Simulation summary

Q: What does hybrid DFT (HSE06) give for ScSeS(110) in #2 (11.5 Å slab)?
A: The avg. NN distance r_NN is 2.450 Å, the vertical distance between the film's topmost and bottommost nuclei is 11.49 Å and the shortest interatomic distance d_min is 2.370 Å.

Task: estimate the hybrid DFT (HSE06) result for ordered Sc0.4In0.6N(11-20) in #160 (7.0 Å slab).
Answer: avg. NN distance r_NN 2.055 Å, vertical distance between the film's topmost and bottommost nuclei 5.409 Å and shortest interatomic distance d_min 1.979 Å

Task: estimate the DFT (r2SCAN) result for BaSr2Zn4(100) in #71 (8.8 Å slab).
Answer: avg. NN distance r_NN 2.893 Å, vertical distance between the film's topmost and bottommost nuclei 7.445 Å and shortest interatomic distance d_min 2.569 Å

Task: estimate the DFT (r2SCAN) result for RhPtGe2(010) in #31 (11.1 Å slab).
Answer: avg. NN distance r_NN 2.456 Å, vertical distance between the film's topmost and bottommost nuclei 10.14 Å and shortest interatomic distance d_min 2.431 Å

Task: estimate the HSE06+D3 result for a sheet of InSnSe3 in P-31m (1 layer).
Answer: avg. NN distance r_NN 2.595 Å, thickness t measured between outermost atomic centres 3.598 Å and lattice parameter a 6.780 Å

Task: estimate the DFT-PBEsol result for the (111) surface of Ti6Al2C in Fm-3m (4.7 Å film).
Answer: avg. NN distance r_NN 2.236 Å, vertical distance between the film's topmost and bottommost nuclei 2.381 Å and shortest interatomic distance d_min 2.051 Å

Task: estimate the DFT (r2SCAN) result for the (101) surface of Ba2La4As3N2 in I4/mmm (14.3 Å film).
Answer: avg. NN distance r_NN 2.664 Å, vertical distance between the film's topmost and bottommost nuclei 13.57 Å and shortest interatomic distance d_min 2.245 Å

Q: What does DFT (r2SCAN) give for Sc4PdNi3(10-10) in #166 (6.5 Å slab)?
A: The avg. NN distance r_NN is 2.606 Å, the vertical distance between the film's topmost and bottommost nuclei is 5.182 Å and the shortest interatomic distance d_min is 2.458 Å.

Task: estimate the DFT (r2SCAN) result for the (010) surface of MoIr5 in C2/m (3.8 Å film).
Answer: avg. NN distance r_NN 2.533 Å, vertical distance between the film's topmost and bottommost nuclei 1.760 Å and shortest interatomic distance d_min 2.521 Å

Task: estimate the DFT-PBEsol result for a thin film exposing the (001) face of CrAl12 (ca. 8 Å thick, outermost aluminum exchanged for zinc).
Answer: avg. NN distance r_NN 2.598 Å, thickness t measured between outermost atomic centres 6.068 Å and distance from a substituent to the closest unsubstituted atom of the slab 2.588 Å

Task: estimate the DFT (r2SCAN) result for Ta4Rh5(100) in #139 (8.4 Å slab).
Answer: avg. NN distance r_NN 2.562 Å, vertical distance between the film's topmost and bottommost nuclei 7.221 Å and shortest interatomic distance d_min 2.482 Å

Q: What does DFT (r2SCAN) give for the (001) surface of BaCuSi in P213 (13.1 Å film)?
A: The avg. NN distance r_NN is 2.573 Å, the vertical distance between the film's topmost and bottommost nuclei is 12.04 Å and the shortest interatomic distance d_min is 2.242 Å.

Q: What does DFT (r2SCAN) give for WRhPtNi(100) in #119 (7.6 Å slab)?
A: The avg. NN distance r_NN is 2.538 Å, the vertical distance between the film's topmost and bottommost nuclei is 5.772 Å and the shortest interatomic distance d_min is 2.501 Å.

Q: What does DFT (r2SCAN) give for Co3NiCu3(11-20) in #160 (3.7 Å slab)?
A: The avg. NN distance r_NN is 2.340 Å, the vertical distance between the film's topmost and bottommost nuclei is 2.443 Å and the shortest interatomic distance d_min is 2.131 Å.

Q: What does DFT (r2SCAN) give for the (100) surface of Cs2CuMnCl6 in I4/mmm (7.2 Å film)?
A: The avg. NN distance r_NN is 2.518 Å, the vertical distance between the film's topmost and bottommost nuclei is 6.933 Å and the shortest interatomic distance d_min is 2.204 Å.

Task: estimate the DFT (r2SCAN) result for Ag8In(001) in #139 (4.1 Å slab).
Answer: avg. NN distance r_NN 2.852 Å, vertical distance between the film's topmost and bottommost nuclei 2.260 Å and shortest interatomic distance d_min 2.830 Å

Task: estimate the DFT (r2SCAN) result for LaZnRhGe2(100) in #119 (4.2 Å slab).
Answer: avg. NN distance r_NN 2.537 Å, vertical distance between the film's topmost and bottommost nuclei 3.114 Å and shortest interatomic distance d_min 2.421 Å

Task: estimate the DFT-PBEsol result for GdBiO4(001) in #14 (3.9 Å slab).
Answer: avg. NN distance r_NN 2.079 Å, vertical distance between the film's topmost and bottommost nuclei 3.256 Å and shortest interatomic distance d_min 2.000 Å

Q: What does DFT (r2SCAN) give for V5Mo2(100) in #12 (4.5 Å slab)?
A: The avg. NN distance r_NN is 2.350 Å, the vertical distance between the film's topmost and bottommost nuclei is 3.371 Å and the shortest interatomic distance d_min is 2.285 Å.

Q: What does DFT (r2SCAN) give for Ba4As2O(100) in #107 (7.6 Å slab)?
A: The avg. NN distance r_NN is 2.842 Å, the vertical distance between the film's topmost and bottommost nuclei is 5.810 Å and the shortest interatomic distance d_min is 2.565 Å.

Task: estimate the DFT-PBEsol result for a thin film exposing the (001) face of Ta2Rh2In (approximately 8 Å thick, indexed in the ordered unit cell, with Nb on the outermost Ta sites).
Answer: avg. NN distance r_NN 2.654 Å, thickness t measured between outermost atomic centres 6.369 Å and distance from a substituent to the closest unsubstituted atom of the slab 2.595 Å

Q: What does hybrid DFT (HSE06) give for MgPbSe2(100) in #12 (4.0 Å slab)?
A: The avg. NN distance r_NN is 2.563 Å, the vertical distance between the film's topmost and bottommost nuclei is 2.374 Å and the shortest interatomic distance d_min is 2.490 Å.

Task: estimate the DFT (r2SCAN) result for BaFe2Se4(100) in #87 (3.8 Å slab).
Answer: avg. NN distance r_NN 2.480 Å, vertical distance between the film's topmost and bottommost nuclei 3.230 Å and shortest interatomic distance d_min 2.310 Å

Q: What does DFT-PBEsol give for GdF3(100) in #62 (9.8 Å slab)?
A: The avg. NN distance r_NN is 2.232 Å, the vertical distance between the film's topmost and bottommost nuclei is 8.958 Å and the shortest interatomic distance d_min is 2.155 Å.